DFT results

SrCaSn2O6 in Fm-3m by DFT (PBEsol) => calculated band gap 1.6 eV
Si7C4Ge3 in Imm2 by DFT (PBEsol) => density of states within about 0.4 eV of the Fermi level 0.155 states/eV per atom
Ge2SSe in P21/m, no. 11, uniaxial strain ∥ [010]: -0.75% by rev-vdW-DF2 => mean electron mass 0.26 m_e
O4SiSn in I41md, no. 109, uniaxial strain ∥ [001]: +0.5% by MACE-MPA-0 (machine-learned potential) => energy relative to the unstrained cell 0.337 meV/atom, uniaxial stress, positive in tension 2.071 GPa
Sr2Ca2Bi2O in Imm2 by DFT (PBEsol) => calculated band gap 0.7 eV
O9Pb3TiZr2 in Amm2, no. 38, pressurized to 6 GPa by PBE0 => calculated smallest direct gap 4.687 eV
CdMg2O8V2 in P21/c, no. 14 by PBE+U => volume 15 Å³/atom
tetragonal perovskite barium titanate, uniaxial ε_[001] = +1%, ε⊥ = 0 by vdW-DF-cx (remark: doubtful) => hole mass (harmonic mean over directions) 1.166 m_e
Cd2N4SiSn in Pc, no. 7 by DFT (PBE) => lattice constant a 5.572 Å, lattice constant b 7.054 Å, lattice constant c 5.718 Å, density 6.319 g/cm³, mean distance to the nearest neighbour 1.964 Å, β of the conventional cell 90.02 °
GeSi in P3m1, no. 156, under biaxial strain of +1.5% in the (0001) plane, other dimensions fixed by r2SCAN0 => calculated smallest direct gap 2.220 eV
Nb2MoO6 in P42/mnm, -1.5% uniaxial strain along [001] by DFT (PBEsol) => calculated band gap 0.0 eV
HfO8Zr3 in I-42m, no. 121, under biaxial strain of +2.25% in the (001) plane, other dimensions fixed by DFT (PBE) (remark: doubtful) => shortest distance from Hf to its first shell of neighbours 2.102 Å, longest distance from Hf to its first shell of neighbours 2.102 Å
BiMn2O6Sb in Cm, no. 8 by DFT (PBE) => net moment 0.8 μB/atom
CdCl4Zn, 2D sheet, under an in-plane biaxial strain of +1% by DFT (PBE) => energy relative to the unstrained cell 0.629 meV/atom, mean in-plane stress, positive in tension 0.430 N/m
CaO2Sr in Pnma, no. 62 by rigid-ion Morse (force field) (remark: without LO-TO splitting) => top optical phonon 637 cm-1
Nb3P4Ta in R-3m, no. 166 by DFT (PBEsol) => volume 16 Å³/atom
PbSi7 in Cm, no. 8 by AM05 (remark: doubtful: it includes the strain energy of another functional's geometry) => energy of formation 0.2 eV/atom
Ni2ReSi in Fm-3m, no. 225 by optB86b-vdW (remark: doubtful) => largest spin moment on one atom 0.304 μB
Al2Cu5Rh in R-3m, no. 166 by DFT (PBE) => energy of formation -0.2 eV/atom
Cd3Hg2Te5 in R3m, no. 160, (100) plane strained biaxially by +2% by Stillinger-Weber (force field) => energy relative to the unstrained cell 6.115 meV/atom, mean in-plane stress, positive in tension 1.416 GPa
Bi3MnO6 in P31c, no. 159 by PBE+U => lattice constant a 7.699 Å, lattice constant c 6.143 Å
CrCu2O4 in C2/c, no. 15 by vdW-DF-cx (remark: doubtful: the cells may be in different spin or electronic states, so their differences needn't come from the stated change) => net moment 0.1 μB/atom
NaSbBr4, sheet, on the lattice of AgSbBr4 by hybrid DFT (HSE06) => electron affinity 4.4 eV
AlN2Sc in P4/mmm, no. 123 by DFT (PBEsol) => energy of formation -1.6 eV/atom